Calculated properties

At the rVV10 level, trigonal HfTaS3Se [P3m1, No. 156] shows a heat of formation of -1.27 eV per atom. According to PBEsol, Be2Cd2SeS3 [Pm] has a heat of formation of -0.77 eV per atom. According to SevenNet-l3i5 (machine-learned potential), rhombohedral ZnPtH6 [R-3, No. 148] has a heat of formation of 0.07 eV per atom. At the LDA level, orthorhombic Ga5Sb3Se3 [Pmm2, No. 25] shows a heat of formation of -0.29 eV per atom. According to PET-MAD-S 1.6 (machine-learned potential), orthorhombic SnPtS4 [Imma, No. 74] has a heat of formation of -0.51 eV per atom. According to rMS-RPBEl, tetragonal LiBS2 [I-42d, No. 122] has a heat of formation of -0.78 eV per atom. According to PBEsol+D3, cubic SrGaH5 [F-43m, No. 216] has a heat of formation of -0.38 eV per atom. According to LDA, tetragonal MgAg2Sn [P4/mmm, No. 123] has a heat of formation of -0.15 eV per atom. According to optPBE-vdW, rhombohedral MgI2 [R-3m, No. 166] has a heat of formation of -1.41 eV per atom. As measured, MgI2 (P-3m1) has a formation enthalpy of -1.258 eV/atom (298 K). At the PET-OMAD-S (machine-learned potential) level, cubic TiVW2 [F-43m, No. 216] shows a heat of formation of -0.05 eV per atom. According to HSE06, orthorhombic NbNi [Cmcm, No. 63] (remark: doubtful: it includes the strain energy of another functional's geometry) has a heat of formation of -0.08 eV per atom. In experiments on NbNi (phase not stated), the formation enthalpy is -45.2 kJ/mol. At the LDA level, monoclinic Re3S5Te [Cm, No. 8] (remark: doubtful: it includes the strain energy of another functional's geometry) shows a heat of formation of -0.42 eV per atom. According to r2SCAN+D3(BJ), orthorhombic Cs2P2S5O [Imm2, No. 44] (remark: doubtful: it includes the strain energy of another functional's geometry) has a heat of formation of -1.13 eV per atom. According to r2SCAN, monoclinic AlGa2PO7 [Cm, No. 8] has a heat of formation of -2.49 eV per atom. According to r2SCAN, W2Mo3N5 [P-6m2] has a heat of formation of -0.32 eV per atom. At the HSE06+D3(BJ) level, Si2TiS3Se3 [P3m1] (remark: doubtful: it includes the strain energy of another functional's geometry) shows a heat of formation of -0.85 eV per atom. At the LDA level, tetragonal CdAl2O4 [P-42m, No. 111] shows a heat of formation of -2.61 eV per atom. Experiment gives CdAl2O4 (phase not stated) a formation enthalpy of -458.8 kcal/mol (298 K). At the MS-B86bl level, tetragonal YAg2GaS4 [I-4, No. 82] shows a heat of formation of -0.79 eV per atom. According to r2SCAN, monoclinic Ba2SrAl2As4 [C2/m, No. 12] has a heat of formation of -1.16 eV per atom. According to r2SCAN+rVV10, trigonal V2Mo2SSe7 [P3m1, No. 156] has a heat of formation of -0.84 eV per atom. At the PBEsol level, cubic K2SnNbO6 [Fm-3m, No. 225] shows a heat of formation of -2.01 eV per atom. At the HSE06 level, YCuAu2 [P4/mmm] shows a heat of formation of -0.39 eV per atom. At the SCAN level, marcasite-type NiSb2 (remark: doubtful: it includes the strain energy of another functional's geometry) shows a heat of formation of -0.23 eV per atom. Experiment gives NiSb2 (Pnnm) a formation enthalpy of -74.1 kJ/mol (ε). According to optB86b-vdW, rhombohedral InGa6Sb5As2 [R3m, No. 160] (remark: doubtful: it includes the strain energy of another functional's geometry) has a heat of formation of -0.14 eV per atom.